Calculated properties

At the r2SCAN, from the optical spectrum level, BMoRh (Pnma) shows a plasma energy of the free electrons of 2.99 eV.
At the r2SCAN, from the optical spectrum level, BiK (Pmma) shows a plasma energy of the free electrons of 3.07 eV.